DFT results

Calculations on a surface N atom (bonded to Ga, and to C of the adsorbate; 1.9 Å above the adsorbate-free surface's top heavy atom) beside reacted W(CO)6 (split into C6O5W (on Ga and N) and O (on Ga)) on clean GaN(10-10) (at a coverage of 1.01/nm²) with r²SCAN on r²SCAN+rVV10 geometries (remark: other products may be lower) yield a Bader atomic charge q(N) in the electronic ground state of -1.45 e and an atoms-in-molecules (AIM) charge on N with the core vacancy present and its charge counted of -1.24 e. Calculations on an N atom (bonded to 2 C and Zr) of intact adsorbed ZrCp(NMe2)3 on clean Ge(100)-p(2×2) surface with asymmetric dimers (at a coverage of 0.78/nm²) with r²SCAN on r²SCAN+rVV10 geometries (remark: less sure, as electrons probably drifted into a level that the hole pulls down) yield an atoms-in-molecules (AIM) charge on N with the core vacancy present and its charge counted of -1.21 e and an adsorbate's uptake of Bader electrons in response to core ionisation (overstates the charge transfer) of 0.28.